Simulation summary

formula; symmetry; system; method; result
Zr2NbIn; P4/mmm; (110) surface, 7.5 Å film; r2SCAN+D3(BJ); E_surf 1.98 J m⁻²
(1 0 0)-oriented Ni1 Ru4 Si5 surface; C2/m; 5.9 Å thick film; DFT (LDA); electron work function 4.95 eV